Q: What does r2SCAN+rVV10 give for a gain peak (mostly the N-C stretch of CH3 bonded to N) in the infrared difference spectrum (after less before, reacting groups only, field normal to the surface, 20 cm-1 line width) of the step O-H* + Hf(NEtMe)4 → O-Hf(NEtMe)3* + HNEtMe on amorphous SiO$_{2}$ with 4.1 OH/nm² (1.5 nm² cell) (remark: such values missed their lab check in r2SCAN+rVV10; one small patch, and a learned potential made the glass; the product may have lower forms)?
A: The harmonic frequency ω is 1177 1/cm.

Q: What does rev-vdW-DF2 give for the band of the umbrella of CH3 bonded to O (3 modes per cell) at the reacting site after the step N-H* + Hf(OMe)4 → N-Hf(OMe)3* + MeOH on (0001) surface of β-Si$_{3}$N$_{4}$ bearing 6.0 NH$_{2}$ and 6.0 NH per square nanometer (1.5 nm² cell) (remark: such values missed their lab check in r2SCAN+rVV10; the product may have lower forms)?
A: The intensity-weighted ⟨ν̃_harm⟩ is 1417 1/cm.